rev-vdW-DF2//r2SCAN+rVV10 run on clean p(2×2)-reconstructed Si(100) surface with asymmetric (buckled) dimers after uptake of 8.5 Cl atoms/nm², removal of one surface atom as SiCl3(g), 1.18 nm² supercell (remark: not checked against measurements; a rebuilt layer, which a real surface needn't reach; an upper bound) finished: removal energy at the easiest site found, with any ligands taken from the surface = 2.80 eV
rev-vdW-DF2//r2SCAN+rVV10 run on hydroxylated α-phase Al₂O₃(0001) with 15.3 bridging OH per nm², after adsorbing 0.7 HF per nm², removal of one surface atom as H2O(g), 1.37 nm² supercell (remark: not checked against measurements; a rebuilt layer, which a real surface needn't reach; an upper bound) finished: removal energy at the easiest site found, with any ligands taken from the surface = 0.59 eV